Compound; System; Functional; Length of the newly formed Ga–F bond in the product [angstrom]; Length of the newly formed N–H bond in the product [angstrom]
GaN(10-10), with one NH2 on each top Ga and one H on each top N; etch step *Ga + *NH + HF(g) + H2O(g) → *Ga-F + *NH-H + H2O(g) (HF splitting its H-F bond over Ga and NH, with H2O as the proton's relay), 0.99 nm² cell; r²SCAN+rVV10; 2.13; 1.03